DFT results

Y5Se5S2 (C2/m, monoclinic), Te-on-S substitution, 1 in 6 | PBEsol | electronic density of states near the Fermi level (within about 0.4 eV): 0.212 states/eV per atom
TiNi2 (P6_3/mmc, hexagonal), Co-on-Ni substitution (site 1 of 2), 1 in 24 | SOGGA | electronic density of states near the Fermi level (within about 0.4 eV): 1.345 states/eV per atom
Ta2RuAl3 (P63/mmc), neutral Ta-on-Ru antisite, 36-atom cell | HISS | electronic density of states near the Fermi level (within about 0.4 eV): 0.464 states/eV per atom
FeCo5Ge3 (P6_3/mcm, hexagonal), neutral Ge antisite on the Co site (14-fold site), 36-atom cell | r2SCAN | electronic density of states near the Fermi level (within about 0.4 eV): 0.455 states/eV per atom | spin polarization near the Fermi level: -20.82 % | maximum spin magnetic moment on a single atom: 2.982 μ_B
Hf6TiC5N2 (Cm, monoclinic) | TM | electronic density of states near the Fermi level (within about 0.4 eV): 0.191 states/eV per atom
Mn3Fe3Co2Ni4 (P4mm) | PBEsol | electronic density of states near the Fermi level (within about 0.4 eV): 1.206 states/eV per atom | spin polarization near the Fermi level: 13.72 % | Hill shear modulus: 128.6 GPa | Young's modulus (Voigt–Reuss–Hill average): 325.1 GPa | elastic stiffness coefficient c11: 445.9 GPa | elastic stiffness coefficient c12: 49.53 GPa
Ag3Zn2F8 (C2/m, monoclinic) | HSE06 | electronic density of states near the Fermi level (within about 0.4 eV): 0.297 states/eV per atom
WNi2 (P6/mmm, hexagonal), neutral W antisite on the Ni site, 36-atom cell | r²SCAN+rVV10 (remark: doubtful) | electronic density of states near the Fermi level (within about 0.4 eV): 0.769 states/eV per atom
Pd6AgBi (P4/mmm, tetragonal), neutral Bi vacancy defect, 32-atom cell | rev-vdW-DF2 | electronic density of states near the Fermi level (within about 0.4 eV): 0.925 states/eV per atom
IrRh2NiAl4 (Amm2, orthorhombic) | PBEsol | electronic density of states near the Fermi level (within about 0.4 eV): 0.420 states/eV per atom
PdSn4 (C2/m, monoclinic), Sb-on-Sn substitution (site 3 of 3), 1 in 24 | PBEsol | electronic density of states near the Fermi level (within about 0.4 eV): 0.467 states/eV per atom
Ga4PBi2Sb (P-42m, tetragonal) | r2SCAN | electronic density of states near the Fermi level (within about 0.4 eV): 0.062 states/eV per atom | Hill shear modulus: 32.10 GPa | Young's modulus (Voigt–Reuss–Hill average): 80.12 GPa | E_mix (ref. Ga4PBi3 and Ga4PSb3, both P-43m): 4.576 meV per atom | Poisson's ratio (Voigt–Reuss–Hill average): 0.248 | polycrystalline longitudinal sound velocity: 3.893 km s⁻¹
Zr3Pt2AuAl3 (P31m, trigonal) | r2SCAN | electronic density of states near the Fermi level (within about 0.4 eV): 0.483 states/eV per atom
Ni2CuBi4 (P2_1/m, monoclinic), Li-on-Cu substitution, 1 in 4 | PBEsol | electronic density of states near the Fermi level (within about 0.4 eV): 0.408 states/eV per atom
SrCa3Hf4Sb8 (R-3m, rhombohedral) | PBEsol | electronic density of states near the Fermi level (within about 0.4 eV): 0.258 states/eV per atom | E_mix (ref. CaHfSb2 and SrHfSb2, both R-3m): 4.405 meV per atom
Mg2YAg (Cmcm), Hf substituting for Y, 1 in 8 | r2SCAN | electronic density of states near the Fermi level (within about 0.4 eV): 0.590 states/eV per atom
Fr2ZnF5 (P4/mmm, tetragonal), neutral F vacancy defect (5-fold site), 32-atom cell | r2SCAN | electronic density of states near the Fermi level (within about 0.4 eV): 0.554 states/eV per atom
MgSc2SnSi (Pmc2_1, orthorhombic) | r2SCAN | electronic density of states near the Fermi level (within about 0.4 eV): 0.394 states/eV per atom | E_mix (ref. MgSc2Sn2 and MgSc2Si2, both P4/mbm): 35.60 meV per atom
Pd3Ni (I4/mmm, tetragonal) | PBEsol | electronic density of states near the Fermi level (within about 0.4 eV): 1.519 states/eV per atom | spin polarization near the Fermi level: -41.79 % | maximum spin magnetic moment on a single atom: 0.878 μ_B
SrCa2Cu2 (Cc, monoclinic), neutral Cu antisite on the Ca site (3-fold site), 30-atom cell | HSE06 | electronic density of states near the Fermi level (within about 0.4 eV): 0.524 states/eV per atom
Ni7Sn (Fm-3m, cubic), Pt-on-Ni substitution (next to 12 Ni), 1 in 28 | LDA | electronic density of states near the Fermi level (within about 0.4 eV): 1.443 states/eV per atom | spin polarization near the Fermi level: -24.17 % | maximum spin magnetic moment on a single atom: 0.447 μ_B
YB (R-3m, rhombohedral) | HISS | electronic density of states near the Fermi level (within about 0.4 eV): 0.556 states/eV per atom
D022 Pd3In, Sn-on-In substitution, 1 in 8 | optPBE-vdW (remark: doubtful: the average over energy may be far from the value at the Fermi level itself, and can even change the other way) | electronic density of states near the Fermi level (within about 0.4 eV): 0.506 states/eV per atom
In6AsSb5 (P-1, triclinic), S-on-Sb substitution (site 3 of 3), 1 in 10 | vdW-DF2 | electronic density of states near the Fermi level (within about 0.4 eV): 0.539 states/eV per atom
TaPd (P4/nmm, tetragonal) | BEEF-vdW | electronic density of states near the Fermi level (within about 0.4 eV): 0.642 states/eV per atom
Fe2Ni5 (C2/c, monoclinic) | LDA | electronic density of states near the Fermi level (within about 0.4 eV): 1.099 states/eV per atom | spin polarization near the Fermi level: -56.08 % | maximum spin magnetic moment on a single atom: 2.673 μ_B
RuIrCu2Al8 (P422, tetragonal), neutral Ir vacancy defect, 48-atom cell | r2SCAN | electronic density of states near the Fermi level (within about 0.4 eV): 0.381 states/eV per atom
Pt5S4Se3Te3 (P1, triclinic) | r²SCAN+D3(BJ) | electronic density of states near the Fermi level (within about 0.4 eV): 0.225 states/eV per atom
Y3Ni2AuIn3 (P31m), neutral Ni vacancy, 27-atom cell | HISS | electronic density of states near the Fermi level (within about 0.4 eV): 0.448 states/eV per atom
LiLaGe2 (Pnma, orthorhombic), neutral La vacancy defect, 32-atom cell | r2SCAN | electronic density of states near the Fermi level (within about 0.4 eV): 0.221 states/eV per atom
CdBi2 (I4_122, tetragonal), Ag-on-Cd substitution, 1 in 8 | r2SCAN | electronic density of states near the Fermi level (within about 0.4 eV): 0.424 states/eV per atom
TaNbCN (P3m1), O substituting for N (site 3 of 3), 1 in 12 | r2SCAN | electronic density of states near the Fermi level (within about 0.4 eV): 0.352 states/eV per atom